Calculated properties

β-Ga2O3 (space group C2/m) doped with 1.6×10²¹ cm⁻³ Zr (4.17% substitution on the Ga sublattice) (charge-neutral periodic doping, site bonded to 6 oxygen atoms, cell fixed to the undoped r2SCAN lattice, dopant site symmetry m, no spin-orbit interaction) was studied in TASK on r2SCAN geometries (remark: the same calculation in HSE06 missed its lab check), where its optical effective mass along a of the undoped host in the rigid-band approximation at the same electron concentration equals 0.517 m₀, its electron optical effective mass along b from the rigid bands of the pristine host at equal carrier density equals 0.482 m₀ and its conductivity effective mass normal to a and b for the undoped host with rigid bands filled to the same electron concentration equals 0.480 m₀.